Q: What does HSE06 hybrid DFT give for a sheet of ordered MoSSe0.5Te0.5 (+1.6% in-plane biaxial strain)?
A: The spectral absorptance of the suspended film at a wavelength of 589 nm is 4.460 % and the spectral absorptance of the suspended film at a wavelength of 193 nm is 14.53 %.